Computed values

crystal  space group  system  functional  remark  result  lab value
La3NPBi  P2_1/m, monoclinic  neutral vacant La site (Va_La) (5-fold site), supercell size: 24 atoms  OFR2  -  electronic DOS in a window of about ±0.4 eV centered on the Fermi energy 0.569 states/eV per atom  -
W4CoCuAl10  Pmmm, orthorhombic  substitutional Ge on the Al site (Ge_Al) (next to 6 Al, 1 Co, 1 Cu and 4 W), Ge doping level: 5%  HSE06  -  electronic DOS in a window of about ±0.4 eV centered on the Fermi energy 0.134 states/eV per atom; spin polarization around the Fermi energy -9.33 %; total spin moment per cell 3.875 Bohr magnetons; largest local magnetic moment (spin contribution) 1.904 Bohr magnetons  -
Ni4AuAl3  P4/mmm, tetragonal  neutral antisite Ni on the Al sublattice (Ni_Al) (site 3 of 3), supercell size: 32 atoms  GGA-PBEsol  doubtful: the average over energy may be far from the value at the Fermi level itself, and can even change the other way  electronic DOS in a window of about ±0.4 eV centered on the Fermi energy 0.548 states/eV per atom  -
Ru2CoAl3  Fmmm, orthorhombic  -  r²SCAN  doubtful  electronic DOS in a window of about ±0.4 eV centered on the Fermi energy 0.583 states/eV per atom  -
MnRhBi3  C2/m, monoclinic  substitutional Re on the Mn site (Re_Mn) (10-fold site), on 1 of 6 sublattice sites  GGA-PBEsol  -  electronic DOS in a window of about ±0.4 eV centered on the Fermi energy 0.625 states/eV per atom; spin polarization around the Fermi energy -17.77 %; total spin moment per cell 16.95 Bohr magnetons; largest local magnetic moment (spin contribution) 3.805 Bohr magnetons  -
Zn2Ga3Al6  R-3m, rhombohedral  -  r2SCAN+SOC  -  electronic DOS in a window of about ±0.4 eV centered on the Fermi energy 0.338 states/eV per atom  -
Fe13Si3  Pm-3m, cubic  neutral vacant Fe site (Va_Fe) (site 2 of 4), supercell size: 32 atoms  SOGGA  -  electronic DOS in a window of about ±0.4 eV centered on the Fermi energy 0.964 states/eV per atom; spin polarization around the Fermi energy 0.89 %; total spin moment per cell 47.16 Bohr magnetons; largest local magnetic moment (spin contribution) 2.359 Bohr magnetons  -
TaPtSSe3  P3m1  Sb substituting for Se (site 3 of 3), 1 in 12  rVV10  -  electronic DOS in a window of about ±0.4 eV centered on the Fermi energy 0.503 states/eV per atom  -
Sc2Zn2Sn  P4/mbm, tetragonal  -  LDA  -  electronic DOS in a window of about ±0.4 eV centered on the Fermi energy 0.557 states/eV per atom  -
aluminum  P31m, trigonal  -  HSE12s+SOC  doubtful  electronic DOS in a window of about ±0.4 eV centered on the Fermi energy 0.406 states/eV per atom  -
Ti2Zn5Sn  Pbam, orthorhombic  substitutional Mo on the Ti site (Mo_Ti), on 1 of 8 sublattice sites  r²SCAN  -  electronic DOS in a window of about ±0.4 eV centered on the Fermi energy 0.365 states/eV per atom  -
Hf3TiPt6  Amm2, orthorhombic  -  optPBE-vdW  -  electronic DOS in a window of about ±0.4 eV centered on the Fermi energy 0.541 states/eV per atom  -
D022 VPt3  -  -  HSE06  -  electronic DOS in a window of about ±0.4 eV centered on the Fermi energy 0.598 states/eV per atom; spin polarization around the Fermi energy 40.20 %; largest local magnetic moment (spin contribution) 1.910 Bohr magnetons  VPt3 (phase not stated): ordered moment = 1 μB (for V, 1.7 K, atomically ordered)
ZrRuSi  P21/m  -  HSE06  -  electronic DOS in a window of about ±0.4 eV centered on the Fermi energy 0.377 states/eV per atom  -
ZrPd2Si2  I4/mmm, tetragonal  neutral vacant Zr site (Va_Zr), supercell size: 25 atoms  GGA-PBEsol  -  electronic DOS in a window of about ±0.4 eV centered on the Fermi energy 0.558 states/eV per atom  -
TaWS3Te  -  Br substituting for Te in a sheet, 1 in 6  mBEEF  -  electronic DOS in a window of about ±0.4 eV centered on the Fermi energy 0.411 states/eV per atom  -
Ti2FePt2CuAl2  P-4m2, tetragonal  -  mBEEF  -  electronic DOS in a window of about ±0.4 eV centered on the Fermi energy 0.452 states/eV per atom; spin polarization around the Fermi energy 19.51 %; largest local magnetic moment (spin contribution) 1.866 Bohr magnetons  -
YCo2Si2  I4/mmm  -  MN12-L  -  electronic DOS in a window of about ±0.4 eV centered on the Fermi energy 0.430 states/eV per atom  -
Zr2Sn  Pnma, orthorhombic  -  WC  -  electronic DOS in a window of about ±0.4 eV centered on the Fermi energy 0.895 states/eV per atom  -
Fe6GaGe  P4/mmm, tetragonal  substitutional Pb on the Ge site (Pb_Ge), on 1 of 4 sublattice sites  r²SCAN  -  electronic DOS in a window of about ±0.4 eV centered on the Fermi energy 0.486 states/eV per atom; spin polarization around the Fermi energy -15.56 %; total spin moment per cell 59.95 Bohr magnetons; largest local magnetic moment (spin contribution) 2.628 Bohr magnetons  -
Ca2CoC2N2  Ibam  -  HSE06  -  electronic DOS in a window of about ±0.4 eV centered on the Fermi energy 0.175 states/eV per atom  -
WPd2Ag  P4/mmm, tetragonal  neutral vacant Ag site (Va_Ag), supercell size: 32 atoms  LDA  -  electronic DOS in a window of about ±0.4 eV centered on the Fermi energy 0.591 states/eV per atom  -
SrRh2SiAs  I4mm, tetragonal  neutral vacant Si site (Va_Si), supercell size: 25 atoms  HSE06  -  electronic DOS in a window of about ±0.4 eV centered on the Fermi energy 0.312 states/eV per atom  -
HfZr7V6Fe6W4  R3m, rhombohedral  -  r²SCAN  -  electronic DOS in a window of about ±0.4 eV centered on the Fermi energy 0.987 states/eV per atom; spin polarization around the Fermi energy 13.56 %; largest local magnetic moment (spin contribution) 2.447 Bohr magnetons; energy of mixing ΔE_mix (reference states: Zr4V3Fe3W2 and Hf4V3Fe3W2, both in space group R-3m) 0.396 meV per atom  -